Computed values

* LaRhZnSi2 (I-4m2): r2SCAN states at the Fermi level 0.44 per eV per atom